Calculations on the reaction O-[C3H9Si]* + Hf(NEtMe)4 → O-Hf(NEtMe)3* + [C3H9Si]NEtMe (Hf(NEtMe)4 = tetrakis(ethylmethylamido)hafnium) at a full inhibitor layer of (dimethylamino)trimethylsilane (bound by SiMe3(NMe2) + H* → SiC3H9* + C2H7N; 2.5 per nm²), less one molecule per cell, on a-HfO2 (6.7 OH/nm²) (1.19 nm² slab cell, gas phase at 10 Pa) with transition-state theory on ωB97M-V//r²SCAN+rVV10 (remark: not checked against measurements; crowded by its periodic images; one patch of a glass that a learned potential made; other bonds change too; with estimated vibrations) yield a common logarithm of the net per-site reaction rate in s⁻¹ at 150 °C, competition from other reactions ignored of -8.6, a common logarithm of the net per-site reaction rate in s⁻¹ at 250 °C, competition from other reactions ignored of -8.6 and a common logarithm of the net per-site reaction rate in s⁻¹ at 350 °C, competition from other reactions ignored of -8.6. With transition-state theory on optB88-vdW//r²SCAN+rVV10, we obtain for the reaction C4H10O3P* → C4H10O2P* + O* at a full inhibitor layer of butylphosphonic acid (bound by BuPO3H2 → PC4H10O3* + H*; 3.8 per nm²) on bare TiSi2 (C54) (001) (1.57 nm² surface unit cell) (remark: r2SCAN+rVV10 missed its lab check on layers' densities and losses; a higher saddle may lie on the way; faster ways of decomposing weren't searched; the product can fall back, so it assumes a further step that takes 1 s; the products may lie far above their lowest places; the slab has a lower form) a common logarithm of the net per-site reaction rate in s⁻¹ at 150 °C, competition from other reactions ignored of -5.4, a common logarithm of the net per-site reaction rate in s⁻¹ at 250 °C, competition from other reactions ignored of -2.8, a common logarithm of the net per-site reaction rate in s⁻¹ at 350 °C, competition from other reactions ignored of -2.3 and a common logarithm of the net per-site reaction rate in s⁻¹ at 450 °C, competition from other reactions ignored of -2.0. Calculations on the reaction O-H* + RuO4 → O-RuO3(OH)* at a full inhibitor layer of butyl(dimethylamino)dimethylsilane (bound by SiMe2(nBu)(NMe2) + H* → SiC6H15* + C2H7N; 2.1 per nm²), less one molecule per cell, on amorphous SiO2 with 4.1 OH per nm² (1.45 nm² cell, gas at 10 Pa) with transition-state theory on rev-vdW-DF2//r²SCAN+rVV10 (remark: not checked against measurements; one patch of a glass that a learned potential made; the product can fall back, so it assumes a further step that takes 1 s; the slab has a lower form; with estimated vibrations) yield a common logarithm of the net per-site reaction rate in s⁻¹ at 150 °C, competition from other reactions ignored of -23.8, a common logarithm of the net per-site reaction rate in s⁻¹ at 250 °C, competition from other reactions ignored of -21.6 and a common logarithm of the net per-site reaction rate in s⁻¹ at 350 °C, competition from other reactions ignored of -20.1. With transition-state theory on HSE06-D3(BJ)//r²SCAN+rVV10, we obtain for the reaction O-H* + HfCp2Cl2 → O-Hf(C5H5)Cl2* + CpH (HfCp2Cl2 = dichlorobis(cyclopentadienyl)hafnium) on a-Al2O3 (7.2 OH/nm²) (1.11 nm² slab cell, gas phase at 10 Pa) (remark: r2SCAN+rVV10 missed its lab check on sticking probabilities; one patch of a glass that a learned potential made; the slab has a lower form; with estimated vibrations) a common logarithm of the net per-site reaction rate in s⁻¹ at 150 °C, competition from other reactions ignored of 1.2, a common logarithm of the net per-site reaction rate in s⁻¹ at 250 °C, competition from other reactions ignored of 2.5, a common logarithm of the net per-site reaction rate in s⁻¹ at 350 °C, competition from other reactions ignored of 1.8 and a common logarithm of the net per-site reaction rate in s⁻¹ at 450 °C, competition from other reactions ignored of 1.2. Calculations on the reaction HfCp(NMe2)3 → Hf(C5H5)(NMe2)2* + NMe2* (HfCp(NMe2)3 = (cyclopentadienyl)tris(dimethylamido)hafnium) at a full inhibitor layer of thiophene (bound by thiophene → C4H4S*; 2.5 per nm²) on Ru(0001) (clean surface) (1.57 nm² slab cell, gas phase at 10 Pa) with transition-state theory on r²SCAN+rVV10 (remark: not checked against measurements; the product can fall back, so it assumes a further step that takes 1 s; with estimated vibrations) yield a common logarithm of the net per-site reaction rate in s⁻¹ at 150 °C, competition from other reactions ignored of -26.6, a common logarithm of the net per-site reaction rate in s⁻¹ at 250 °C, competition from other reactions ignored of -25.5 and a common logarithm of the net per-site reaction rate in s⁻¹ at 350 °C, competition from other reactions ignored of -24.7. Calculations on the reaction [C2H3O2]* + Mo(NMe2)4 → NMe2* + [C2H3O2]Mo(NMe2)3 (Mo(NMe2)4 = tetrakis(dimethylamido)molybdenum) at a full inhibitor layer of acetic acid (bound by AcOH + NH2* → C2H3O2* + NH3; 4.3 per nm²), less one molecule per cell, on amorphous Si3N4 with 4.3 NH2 and 4.3 NH per nm² (1.16 nm² cell, gas at 10 Pa) with transition-state theory on r²SCAN+rVV10 (remark: not checked against measurements; an unconfirmed saddle; its edge-sharing tetrahedra may be unusually reactive; one patch of a glass that a learned potential made; the slab has a lower form; with estimated vibrations) yield a common logarithm of the net per-site reaction rate in s⁻¹ at 150 °C, competition from other reactions ignored of -22.7, a common logarithm of the net per-site reaction rate in s⁻¹ at 250 °C, competition from other reactions ignored of -19.3 and a common logarithm of the net per-site reaction rate in s⁻¹ at 350 °C, competition from other reactions ignored of -17.0. Calculations on the reaction Hf(NEtMe)4 → C12H31HfN4* + H* (by C-H scission; Hf(NEtMe)4 = tetrakis(ethylmethylamido)hafnium) at a full inhibitor layer of acetic acid (bound by AcOH → C2H3O2* + ½ H2; 6.7 per nm²), less one molecule per cell, on Cu(111) (clean surface) (1.48 nm² slab cell, gas phase at 10 Pa) with transition-state theory on r²SCAN+rVV10 (remark: not checked against measurements; a product has no bond to the surface, and might desorb; an unconfirmed saddle; assumes that the H is carried off; the inhibitors move aside, over an unknown barrier; with estimated vibrations) yield a common logarithm of the net per-site reaction rate in s⁻¹ at 150 °C, competition from other reactions ignored of -10.4, a common logarithm of the net per-site reaction rate in s⁻¹ at 250 °C, competition from other reactions ignored of -9.3 and a common logarithm of the net per-site reaction rate in s⁻¹ at 350 °C, competition from other reactions ignored of -8.4. Calculations on the reaction C4H9* + H2O → C4H10 + OH* at a full inhibitor layer of butanethiol (bound by BuSH → C4H9* + S* + ½ H2; 2.7 per nm²) on W(110) (clean surface) (1.48 nm² slab cell, gas phase at 10 Pa) with transition-state theory on rev-vdW-DF2//r²SCAN+rVV10 (remark: r2SCAN+rVV10 missed its lab check on layers' densities and losses; includes a rearrangement of the surface; the loss may only thin the layer) yield a common logarithm of the net per-site reaction rate in s⁻¹ at 150 °C, competition from other reactions ignored of -4.4, a common logarithm of the net per-site reaction rate in s⁻¹ at 250 °C, competition from other reactions ignored of -3.2, a common logarithm of the net per-site reaction rate in s⁻¹ at 350 °C, competition from other reactions ignored of -2.5 and a common logarithm of the net per-site reaction rate in s⁻¹ at 450 °C, competition from other reactions ignored of -1.9. With transition-state theory on rev-vdW-DF2//r²SCAN+rVV10, we obtain for the reaction [C4H9S]* + Mo(C6H6)2 → [C4H9S]Mo(C6H6)* + C6H6 at a full inhibitor layer of butanethiol (bound by BuSH → C4H9S* + ½ H2; 5.9 per nm²) on bare Mo(110) (1.54 nm² cell, gas at 10 Pa) (remark: not checked against measurements; a structure isn't fully relaxed; from a constrained structure, not a true saddle; the final products' energy is unknown; with estimated vibrations) a common logarithm of the net per-site reaction rate in s⁻¹ at 150 °C, competition from other reactions ignored of -79.1, a common logarithm of the net per-site reaction rate in s⁻¹ at 250 °C, competition from other reactions ignored of -64.1 and a common logarithm of the net per-site reaction rate in s⁻¹ at 350 °C, competition from other reactions ignored of -53.9. Calculations on the reaction O-H* + MoO2Cl2 → O-MoO2Cl* + HCl at a full inhibitor layer of (dimethylamino)trimethylsilane (bound by SiMe3(NMe2) + H* → SiC3H9* + C2H7N; 2.5 per nm²), less one molecule per cell, on amorphous Si2N2O (1.7 NH2/nm², 3.4 OH/nm², 3.4 NH/nm²) (1.18 nm² slab cell, gas phase at 10 Pa) with transition-state theory on r²SCAN+rVV10 (remark: not checked against measurements; its edge-sharing tetrahedra may be unusually reactive; one patch of a glass that a learned potential made; the slab has a lower form; with estimated vibrations) yield a common logarithm of the net per-site reaction rate in s⁻¹ at 250 °C, competition from other reactions ignored of 4.0, a common logarithm of the net per-site reaction rate in s⁻¹ at 400 °C, competition from other reactions ignored of 3.0 and a common logarithm of the net per-site reaction rate in s⁻¹ at 550 °C, competition from other reactions ignored of 2.2. With transition-state theory on rev-vdW-DF2//r²SCAN+rVV10, we obtain for the reaction O-H* + MoOCl4 → O-MoOCl3* + HCl on Cu2O(100) surface bearing 5.6 bridging OH groups per nm², representing the native oxide of copper (1.43 nm² slab cell, gas phase at 10 Pa) (remark: this method missed its lab check on sticking probabilities; a spin crossing wasn't calculated; an electron probably moves on adsorption; with estimated vibrations) a common logarithm of the net per-site reaction rate in s⁻¹ at 150 °C, competition from other reactions ignored of 4.2, a common logarithm of the net per-site reaction rate in s⁻¹ at 250 °C, competition from other reactions ignored of 4.2, a common logarithm of the net per-site reaction rate in s⁻¹ at 350 °C, competition from other reactions ignored of 4.1 and a common logarithm of the net per-site reaction rate in s⁻¹ at 450 °C, competition from other reactions ignored of 4.1. With transition-state theory on rev-vdW-DF2//r²SCAN+rVV10, we obtain for the reaction MoCl5 → MoCl4* + Cl* on Ta(110) (clean surface) (1.23 nm² slab cell, gas phase at 10 Pa) (remark: this method missed its lab check on sticking probabilities; a lower, reacted state exists; no saddle was found; the path is probably at a poor site; the product can fall back, so it assumes a further step that takes 1 s) a common logarithm of the net per-site reaction rate in s⁻¹ at 150 °C, competition from other reactions ignored of -1.9, a common logarithm of the net per-site reaction rate in s⁻¹ at 250 °C, competition from other reactions ignored of -1.6, a common logarithm of the net per-site reaction rate in s⁻¹ at 350 °C, competition from other reactions ignored of -1.4 and a common logarithm of the net per-site reaction rate in s⁻¹ at 450 °C, competition from other reactions ignored of -1.3. With transition-state theory on r²SCAN+rVV10, we obtain for the reaction Hf(NO3)4 → Hf(NO3)3* + NO3* on a-TiO2 (4.1 OH/nm²) (1.46 nm² slab cell, gas phase at 10 Pa) (remark: this method missed its lab check on sticking probabilities; a lower path may exist; one patch of a glass that a learned potential made; the product can fall back, so it assumes a further step that takes 1 s) a common logarithm of the net per-site reaction rate in s⁻¹ at 150 °C, competition from other reactions ignored of -1.0, a common logarithm of the net per-site reaction rate in s⁻¹ at 250 °C, competition from other reactions ignored of -1.0, a common logarithm of the net per-site reaction rate in s⁻¹ at 350 °C, competition from other reactions ignored of -3.0 and a common logarithm of the net per-site reaction rate in s⁻¹ at 450 °C, competition from other reactions ignored of -4.8. With transition-state theory on r²SCAN+rVV10, we obtain for the reaction MoOF4 → MoOF3* + F* at a full inhibitor layer of butanethiol (bound by BuSH → C4H9S* + ½ H2; 5.6 per nm²) on clean TiN(100) surface (1.78 nm² slab cell, gas phase at 10 Pa) (remark: not checked against measurements; from a constrained structure, not a true saddle; its electronic state is in doubt; other bonds change too; the adsorbed precursor is ionized, so this holds only at about one per cell; the inhibitors move aside, over an unknown barrier; the reference layer relaxed to a lower form; the top may be a constrained point on the way into the layer; with estimated vibrations) a common logarithm of the net per-site reaction rate in s⁻¹ at 250 °C, competition from other reactions ignored of -6.4, a common logarithm of the net per-site reaction rate in s⁻¹ at 400 °C, competition from other reactions ignored of -5.0 and a common logarithm of the net per-site reaction rate in s⁻¹ at 550 °C, competition from other reactions ignored of -4.1. Calculations on the reaction [C6H6N]* + MoO2Cl2 → Cl* + [C6H6N]MoO2Cl at a full inhibitor layer of aniline (bound by aniline + OH* → C6H6N* + H2O; 3.9 per nm²), less one molecule per cell, on amorphous Ta2O5 with 4.7 OH per nm² (1.27 nm² cell, gas at 10 Pa) with transition-state theory on r²SCAN+rVV10 (remark: not checked against measurements; in the adsorbed product the ligand only bridges to the surface; one patch of a glass that a learned potential made; the slab has a lower form; with estimated vibrations) yield a common logarithm of the net per-site reaction rate in s⁻¹ at 250 °C, competition from other reactions ignored of -1.4, a common logarithm of the net per-site reaction rate in s⁻¹ at 400 °C, competition from other reactions ignored of -1.3 and a common logarithm of the net per-site reaction rate in s⁻¹ at 550 °C, competition from other reactions ignored of -1.3. With transition-state theory on r²SCAN+rVV10, we obtain for the reaction [C2H3O2]* + Hf(NMe2)4 → NMe2* + [C2H3O2]Hf(NMe2)3* (Hf(NMe2)4 = tetrakis(dimethylamido)hafnium) at a full inhibitor layer of acetic acid (bound by AcOH → C2H3O2* + ½ H2; 6.8 per nm²) on Co(0001) (clean surface) (1.47 nm² slab cell, gas phase at 10 Pa) (remark: not checked against measurements; from a constrained structure, not a true saddle; the final products' energy is unknown; with estimated vibrations) a common logarithm of the net per-site reaction rate in s⁻¹ at 150 °C, competition from other reactions ignored of -35.3, a common logarithm of the net per-site reaction rate in s⁻¹ at 250 °C, competition from other reactions ignored of -29.6 and a common logarithm of the net per-site reaction rate in s⁻¹ at 350 °C, competition from other reactions ignored of -25.6. Calculations on the reaction Ge-H* + PCl3 → Ge-Cl* + PHCl2 on H-capped germanium (100)-(2×1) surface, one H on each atom of the dimers (1.28 nm² slab cell, gas phase at 10 Pa) with transition-state theory on HSE06-D3(BJ)//r²SCAN+rVV10 (remark: r2SCAN+rVV10 missed its lab check on sticking probabilities) yield a common logarithm of the net per-site reaction rate in s⁻¹ at 150 °C, competition from other reactions ignored of -9.0, a common logarithm of the net per-site reaction rate in s⁻¹ at 250 °C, competition from other reactions ignored of -7.2, a common logarithm of the net per-site reaction rate in s⁻¹ at 350 °C, competition from other reactions ignored of -5.9 and a common logarithm of the net per-site reaction rate in s⁻¹ at 450 °C, competition from other reactions ignored of -4.9. Calculations on the reaction MoCl5 → MoCl4* + Cl* at a full inhibitor layer of aniline (bound by aniline → C6H6N* + H*; 2.7 per nm²), less one molecule per cell, on clean (010) surface of orthorhombic NiSi (Pnma, b < a and b < c) (1.13 nm² slab cell, gas phase at 10 Pa) with transition-state theory on rev-vdW-DF2//r²SCAN+rVV10 (remark: not checked against measurements; an upper limit; other bonds change too; the slab has a lower form; with estimated vibrations) yield a common logarithm of the net per-site reaction rate in s⁻¹ at 250 °C, competition from other reactions ignored of 4.1, a common logarithm of the net per-site reaction rate in s⁻¹ at 400 °C, competition from other reactions ignored of 4.1 and a common logarithm of the net per-site reaction rate in s⁻¹ at 550 °C, competition from other reactions ignored of 4.0. With transition-state theory on r²SCAN+rVV10, we obtain for the reaction Mo(cht)(CO)3 → C10H7MoO3* + H* (by C-H scission; Mo(cht)(CO)3 = tricarbonyl(cycloheptatriene)molybdenum) on Pt(111) (clean surface) (1.07 nm² slab cell, gas phase at 10 Pa) (remark: this method missed its lab check on sticking probabilities; a lower, reacted state exists; assumes that the H is carried off; crowded by its periodic images; its electronic state is in doubt; the adsorbed molecule has a nearly broken bond) a common logarithm of the net per-site reaction rate in s⁻¹ at 150 °C, competition from other reactions ignored of 1.3, a common logarithm of the net per-site reaction rate in s⁻¹ at 250 °C, competition from other reactions ignored of 3.6, a common logarithm of the net per-site reaction rate in s⁻¹ at 350 °C, competition from other reactions ignored of 4.1 and a common logarithm of the net per-site reaction rate in s⁻¹ at 450 °C, competition from other reactions ignored of 4.1. With transition-state theory on rev-vdW-DF2//r²SCAN+rVV10, we obtain for the reaction [C4H9S]* + Ru(tmm)(CO)3 → [C4H9S]Ru(tmm)(CO)2* + CO (Ru(tmm)(CO)3 = tricarbonyl(trimethylenemethane)ruthenium) at a full inhibitor layer of butanethiol (bound by BuSH + OH* → C4H9S* + H2O; 3.0 per nm²) on hydroxylated monoclinic ZrO2 (-111) surface with a bridging OH density of 4.5 nm⁻² (1.33 nm² slab cell, gas phase at 10 Pa) (remark: not checked against measurements; an unconfirmed saddle; with estimated vibrations) a common logarithm of the net per-site reaction rate in s⁻¹ at 150 °C, competition from other reactions ignored of -14.3, a common logarithm of the net per-site reaction rate in s⁻¹ at 250 °C, competition from other reactions ignored of -11.7 and a common logarithm of the net per-site reaction rate in s⁻¹ at 350 °C, competition from other reactions ignored of -9.9. With transition-state theory on ωB97M-V//r²SCAN+rVV10, we obtain for the reaction C3H9Si* + H2 → C3H10Si + H* at a full inhibitor layer of (dimethylamino)trimethylsilane (bound by SiMe3(NMe2) + H* → SiC3H9* + C2H7N; 2.7 per nm²) on amorphous WO3 surface bearing 4.1 OH groups per square nanometer, a model of the native oxide on W metal (1.46 nm² slab cell, gas phase at 10 Pa) (remark: r2SCAN+rVV10 missed its lab check on layers' densities and losses; a higher saddle may lie on the way; one patch of a glass that a learned potential made; the loss may only thin the layer) a common logarithm of the net per-site reaction rate in s⁻¹ at 150 °C, competition from other reactions ignored of -24.4, a common logarithm of the net per-site reaction rate in s⁻¹ at 250 °C, competition from other reactions ignored of -19.1, a common logarithm of the net per-site reaction rate in s⁻¹ at 350 °C, competition from other reactions ignored of -15.6 and a common logarithm of the net per-site reaction rate in s⁻¹ at 450 °C, competition from other reactions ignored of -13.0.